Simulation summary

| Compound | Symmetry | Method | Result |
|---|---|---|---|
| HfPt₅Si | #123 | r²SCAN | free-carrier plasma energy without interband screening 3.13 eV; unscreened plasma energy (minimum over polarisation directions) 3.04 eV; lowest-energy plasmon 22.27 eV; opaque-surface solar absorptance α_sol 45 %; VLT (10 nm film) 13 %; hyperbolic bandwidth 0.00 eV |
| Ni2PdSi2 | C2/m | r²SCAN | free-carrier plasma energy without interband screening 3.60 eV; unscreened plasma energy (minimum over polarisation directions) 2.96 eV; lowest-energy plasmon 20.09 eV; opaque-surface solar absorptance α_sol 45 %; VLT (10 nm film) 25 %; hyperbolic bandwidth 0.00 eV |
| ScCoRhSn | #216 | r²SCAN | free-carrier plasma energy without interband screening 3.77 eV; lowest-energy plasmon 14.38 eV; opaque-surface solar absorptance α_sol 51 %; VLT (10 nm film) 26 %; average interband contribution to Im(ε) in the 800–2500 nm range 17 |
| HfPd₇As₂ | #139 | r²SCAN | free-carrier plasma energy without interband screening 3.83 eV; unscreened plasma energy (minimum over polarisation directions) 3.20 eV; opaque-surface solar absorptance α_sol 45 %; VLT (10 nm film) 19 %; hyperbolic bandwidth 0.00 eV; average interband contribution to Im(ε) in the 800–2500 nm range 20 |
| MnCo₄Ga₃ | #47 | r²SCAN | free-carrier plasma energy without interband screening 3.38 eV; unscreened plasma energy (minimum over polarisation directions) 2.33 eV; lowest-energy plasmon 17.97 eV; opaque-surface solar absorptance α_sol 48 %; VLT (10 nm film) 26 %; hyperbolic bandwidth 0.00 eV |
| Sr₂Pd₄Sb₃As | #115 | r²SCAN | free-carrier plasma energy without interband screening 4.03 eV; unscreened plasma energy (minimum over polarisation directions) 2.34 eV; lowest-energy plasmon 13.71 eV; −ε′/ε″ (633 nm) 0.91; opaque-surface solar absorptance α_sol 38 %; VLT (10 nm film) 54 % |
| Ca₂Pd₉Bi | #123 | r²SCAN | free-carrier plasma energy without interband screening 3.35 eV; unscreened plasma energy (minimum over polarisation directions) 3.08 eV; −ε′/ε″ (633 nm) 0.02; opaque-surface solar absorptance α_sol 42 %; VLT (10 nm film) 22 %; hyperbolic bandwidth 0.00 eV |
| Mg₃HfRh₄ | #166 | r²SCAN | free-carrier plasma energy without interband screening 5.32 eV; unscreened plasma energy (minimum over polarisation directions) 5.01 eV; lowest-energy plasmon 15.13 eV; −ε′/ε″ (633 nm) 0.39; opaque-surface solar absorptance α_sol 40 %; VLT (10 nm film) 30 % |
| HfBi | #63 | r²SCAN | free-carrier plasma energy without interband screening 2.40 eV; unscreened plasma energy (minimum over polarisation directions) 1.96 eV; lowest-energy plasmon 17.26 eV; opaque-surface solar absorptance α_sol 48 %; VLT (10 nm film) 21 %; hyperbolic bandwidth 0.00 eV |
| BaRuIrSi₂ | #119 | r²SCAN | free-carrier plasma energy without interband screening 3.61 eV; unscreened plasma energy (minimum over polarisation directions) 3.11 eV; lowest-energy plasmon 13.08 eV; opaque-surface solar absorptance α_sol 54 %; VLT (10 nm film) 36 %; hyperbolic bandwidth 0.04 eV |
| AgPd₂Rh₃Se₈ | #160 | r²SCAN | free-carrier plasma energy without interband screening 2.28 eV; unscreened plasma energy (minimum over polarisation directions) 2.20 eV; lowest-energy plasmon 19.49 eV; opaque-surface solar absorptance α_sol 53 %; VLT (10 nm film) 27 %; hyperbolic bandwidth 0.00 eV |
| Y₂ZrGa₉ | #123 | r²SCAN | free-carrier plasma energy without interband screening 5.70 eV; unscreened plasma energy (minimum over polarisation directions) 5.54 eV; lowest-energy plasmon 14.55 eV; −ε′/ε″ (633 nm) 0.28; opaque-surface solar absorptance α_sol 30 %; VLT (10 nm film) 14 % |
| La₃Ni₃Bi₄ | #220 | r²SCAN | free-carrier plasma energy without interband screening 1.39 eV; lowest-energy plasmon 13.03 eV; opaque-surface solar absorptance α_sol 54 %; VLT (10 nm film) 26 %; average interband contribution to Im(ε) in the 800–2500 nm range 20 |
| Tl₂CdMoF₆ | #225 | r²SCAN+U | free-carrier plasma energy without interband screening 2.40 eV; lowest-energy plasmon 0.72 eV; interband threshold energy Eib 0.75 eV; extent of the optically clear region above the plasmon energy 0.03 eV; −ε′/ε″ (633 nm) 0.10; opaque-surface solar absorptance α_sol 74 % |
| Y₄HfZn₅ | #123 | r²SCAN | free-carrier plasma energy without interband screening 3.33 eV; unscreened plasma energy (minimum over polarisation directions) 2.20 eV; lowest-energy plasmon 13.12 eV; opaque-surface solar absorptance α_sol 48 %; VLT (10 nm film) 25 %; hyperbolic bandwidth 0.00 eV |
| Mn2FeB2 | P4/mbm | r²SCAN | free-carrier plasma energy without interband screening 3.54 eV; unscreened plasma energy (minimum over polarisation directions) 3.45 eV; −ε′/ε″ (633 nm) 0.24; opaque-surface solar absorptance α_sol 38 %; VLT (10 nm film) 24 %; hyperbolic bandwidth 0.00 eV |
| FePd₂ | #139 | r²SCAN | free-carrier plasma energy without interband screening 6.80 eV; unscreened plasma energy (minimum over polarisation directions) 5.89 eV; lowest-energy plasmon 8.40 eV; −ε′/ε″ (633 nm) 0.46; opaque-surface solar absorptance α_sol 32 %; VLT (10 nm film) 21 % |
| La₃Ga | #221 | r²SCAN | free-carrier plasma energy without interband screening 4.20 eV; lowest-energy plasmon 10.24 eV; −ε′/ε″ (633 nm) 0.42; opaque-surface solar absorptance α_sol 32 %; VLT (10 nm film) 17 %; average interband contribution to Im(ε) in the 800–2500 nm range 43 |
| BaCa₃Pd | #107 | r²SCAN+rVV10 | free-carrier plasma energy without interband screening 2.39 eV; unscreened plasma energy (minimum over polarisation directions) 2.11 eV; lowest-energy plasmon 7.40 eV; −ε′/ε″ (633 nm) 0.89; opaque-surface solar absorptance α_sol 38 %; VLT (10 nm film) 51 % |
| Pd₃PtAu₂ | #123 | r²SCAN | free-carrier plasma energy without interband screening 5.86 eV; unscreened plasma energy (minimum over polarisation directions) 5.28 eV; −ε′/ε″ (633 nm) 0.70; opaque-surface solar absorptance α_sol 29 %; VLT (10 nm film) 25 %; hyperbolic bandwidth 0.00 eV |
| MgIrSn | #62 | r²SCAN | free-carrier plasma energy without interband screening 3.72 eV; unscreened plasma energy (minimum over polarisation directions) 2.63 eV; lowest-energy plasmon 16.59 eV; opaque-surface solar absorptance α_sol 50 %; VLT (10 nm film) 35 %; hyperbolic bandwidth 0.00 eV |
| ScTi₅Ir₆ | #71 | r²SCAN | free-carrier plasma energy without interband screening 4.13 eV; unscreened plasma energy (minimum over polarisation directions) 3.72 eV; lowest-energy plasmon 13.24 eV; opaque-surface solar absorptance α_sol 44 %; VLT (10 nm film) 13 %; hyperbolic bandwidth 0.00 eV |
| Sr₃Tl₅ | #63 | r²SCAN | free-carrier plasma energy without interband screening 2.77 eV; unscreened plasma energy (minimum over polarisation directions) 2.56 eV; lowest-energy plasmon 9.91 eV; −ε′/ε″ (633 nm) 0.87; opaque-surface solar absorptance α_sol 31 %; VLT (10 nm film) 33 % |
| TaNbNi₂B₂ | #38 | r²SCAN | free-carrier plasma energy without interband screening 3.47 eV; unscreened plasma energy (minimum over polarisation directions) 2.20 eV; lowest-energy plasmon 20.60 eV; opaque-surface solar absorptance α_sol 43 %; VLT (10 nm film) 18 %; hyperbolic bandwidth 0.00 eV |